DFT results

Q: What does SCAN+rVV10 give for the (110) surface of Sr3Au2Ga4 (C2/m) (8.3 Å film) (remark: doubtful: it includes the strain energy of another functional's geometry)?
A: The surface energy per unit area is 1.02 J/m^2.

Q: What does HISS give for tetragonal ScPd4Au3(100) (I4/mmm) (4.1 Å film) (remark: doubtful: it includes the strain energy of another functional's geometry)?
A: The surface energy per unit area is 1.38 J/m^2.

Task: estimate the r²SCAN result for the (11-20) surface of FrZnAs (P-6m2) (6.4 Å film).
Answer: surface energy per unit area 0.32 J/m^2

Q: What does rMS-RPBEl give for trigonal CsNaPH(11-20) (P3m1) (20.3 Å film) (remark: doubtful: it includes the strain energy of another functional's geometry)?
A: The surface energy per unit area is 0.25 J/m^2.

Task: estimate the HSE result for tetragonal TaNb2Si2(100) (P4/mbm) (13.4 Å film) (remark: doubtful: it includes the strain energy of another functional's geometry).
Answer: surface energy per unit area 2.68 J/m^2

Task: estimate the PET-MAD-S 1.6 (machine-learned potential) result for rhombohedral GaAlAsSb(11-20) (R3m) (8.4 Å film).
Answer: surface energy per unit area 0.62 J/m^2

Task: estimate the rMS-RPBEl result for tetragonal VCr8(110) (I4/mmm) (12.0 Å film) (remark: doubtful: it includes the strain energy of another functional's geometry).
Answer: surface energy per unit area 3.44 J/m^2

Q: What does SOGGA give for rhombohedral Cd5Se3Te2(010) (R3m) (8.8 Å film) (remark: doubtful: it includes the strain energy of another functional's geometry)?
A: The surface energy per unit area is 0.28 J/m^2.

Task: estimate the r²SCAN+SOC result for hexagonal Zr6CuTe2(10-10) (P-62m) (13.1 Å film) (remark: doubtful: it includes the strain energy of another functional's geometry).
Answer: surface energy per unit area 1.37 J/m^2

Task: estimate the GGA-PBEsol result for the (11-20) surface of Hf4C2AsSe (P-6m2) (5.1 Å film).
Answer: surface energy per unit area 2.39 J/m^2

Q: What does r²SCAN give for the (110) surface of TaW (Fd-3m) (6.8 Å film)?
A: The surface energy per unit area is 3.10 J/m^2.

Task: estimate the DFT-LDA result for the (110) surface of NaPbIrH6 (F-43m) (10.4 Å film) (remark: doubtful: it includes the strain energy of another functional's geometry).
Answer: surface energy per unit area 0.32 J/m^2

Task: estimate the r²SCAN+rVV10 result for hexagonal Ca3NiAl3Si2(10-10) (P-62m) (5.9 Å film).
Answer: surface energy per unit area 1.37 J/m^2

Task: estimate the PET-MAD-S 1.6 (machine-learned potential) result for tetragonal CaSc2Pt3(110) (P4/mmm) (9.2 Å film).
Answer: surface energy per unit area 1.07 J/m^2

Q: What does MACE-MPA-0 (machine-learned potential) give for orthorhombic perovskite bismuth indate(100) (Pna21) (6.0 Å film)?
A: The surface energy per unit area is 0.66 J/m^2.

Q: What does MACE-MPA-0 (machine-learned potential) give for the (110) surface of Sc2RhPd (P4/mmm) (11.3 Å film)?
A: The surface energy per unit area is 1.22 J/m^2.

Q: What does r²SCAN give for tetragonal Zr5MnSb2(100) (I4/mcm) (11.0 Å film) (remark: doubtful: it includes the strain energy of another functional's geometry)?
A: The surface energy per unit area is 1.30 J/m^2.

Q: What does r²SCAN give for the (010) surface of InAl4As3Sb2 (Cm) (8.4 Å film)?
A: The surface energy per unit area is 0.66 J/m^2.

Task: estimate the HISS result for orthorhombic MgIn3Sn2(010) (Cmmm) (14.3 Å film) (remark: doubtful: it includes the strain energy of another functional's geometry).
Answer: surface energy per unit area 0.35 J/m^2

Q: What does HSEsol give for orthorhombic YbNiGa(001) (Pnma) (11.0 Å film) (remark: doubtful: it includes the strain energy of another functional's geometry)?
A: The surface energy per unit area is 1.23 J/m^2.

Task: estimate the BEEF-vdW result for rhombohedral Ni2AuSn4(11-20) (R-3m) (4.2 Å film) (remark: doubtful: it includes the strain energy of another functional's geometry).
Answer: surface energy per unit area 0.72 J/m^2

Task: estimate the PET-OMat-S (machine-learned potential) result for rhombohedral Ga4BAs4Sb(11-20) (R3m) (7.9 Å film).
Answer: surface energy per unit area 0.33 J/m^2

Task: estimate the HSE result for monoclinic Na2TiNi2S4(010) (C2/m) (7.0 Å film) (remark: doubtful: it includes the strain energy of another functional's geometry).
Answer: surface energy per unit area 0.55 J/m^2

Task: estimate the r²SCAN result for orthorhombic CdHg2STe2(100) (Imm2) (6.7 Å film).
Answer: surface energy per unit area 0.24 J/m^2

Q: What does r²SCAN+rVV10 give for orthorhombic NaLi2AsO4(110) (Pmn21) (8.4 Å film) (remark: doubtful: it includes the strain energy of another functional's geometry)?
A: The surface energy per unit area is 0.63 J/m^2.

Task: estimate the HSE03 result for tetragonal Pb4SnTe5(100) (I4/mmm) (9.1 Å film) (remark: doubtful: it includes the strain energy of another functional's geometry).
Answer: surface energy per unit area 0.22 J/m^2

Q: What does SevenNet-l3i5 (machine-learned potential) give for the (001) surface of RhNi5Cu6 (P2/m) (6.1 Å film)?
A: The surface energy per unit area is 1.51 J/m^2.

Q: What does GGA-PBEsol give for the (001) surface of orthorhombic CsO4I (Pnma) (21.6 Å film)?
A: The surface energy per unit area is 0.09 J/m^2.

Task: estimate the HSE result for AlB2-type scandium diboride(10-11) (12.8 Å film) (remark: doubtful: it includes the strain energy of another functional's geometry).
Answer: surface energy per unit area 2.53 J/m^2

Task: estimate the MEAM (force field) result for the (110) surface of Ni8Cu (I4/mmm) (5.2 Å film).
Answer: surface energy per unit area 1.93 J/m^2

Q: What does r²SCAN give for rhombohedral Ba2AuN(11-20) (R-3m) (6.0 Å film)?
A: The surface energy per unit area is 0.56 J/m^2.

Task: estimate the DFT-LDA result for cubic RuPdAs(110) (F-43m) (6.1 Å film) (remark: doubtful: it includes the strain energy of another functional's geometry).
Answer: surface energy per unit area 1.77 J/m^2